Calculated properties

| compound | case | functional | lowest Sb–O(carboxyl) Wiberg bond index | highest Wiberg bond index for coordination of the ligand's carboxyl oxygen to antimony | Sb–OH Wiberg bond index | Wiberg bond index for Sb–O(aqua) |
|---|---|---|---|---|---|---|
| aqueous [Sb(C2H3O2)2(OH)(H2O)] | seesaw, singlet, ligand bound by 2 carboxyl O; ligand, in any protonation state: acetate | ωB97M-V/SMD//B3LYP-D4 with no outer waters | 0.49 | 0.54 | 0.75 | 0.19 |